Simulation summary

r2SCAN+rVV10 run on InSb2Se4Br (C2/m) finished: electron occupation of the 4p subshell per selenium atom = 4.4, occupied Se 4p band center relative to the valence band maximum = -2.36 eV, electron occupation of the 4p subshell per bromine atom = 5.4, occupied Br 4p band center relative to the valence band maximum = -2.46 eV
DFT-r2SCAN run on Ni2NbZrGe4 (P4mm) finished: relative change in magnetic moment per unit volumetric strain, (dM/M)/(dV/V) = 0.76, bulk modulus −V(∂P/∂V) = 146 GPa
DFT-r2SCAN run on InAu3Ba2Ge4 (P-4m2) finished: average interband dielectric loss factor ε″ over the 800–2500 nm band = 28
DFT-r2SCAN run on Au2Pd6Mn (P-1) finished: formation energy = -0.20 eV atom⁻¹